Computed values

According to r2SCAN, HfGe2 (P6222) (on the lattice of TaGe2) has an average distance from each atom to its closest neighbor of 2.658 Å and an average Hf-site bond length (10 nearest neighbors) of 2.792 Å.
At the r2SCAN level, BaAl₂C₂ (No. 164) (on the lattice of SrAl2C2) shows an average distance from each atom to its closest neighbor of 2.221 Å and an average Ba-site bond length (18 nearest neighbors) of 3.203 Å.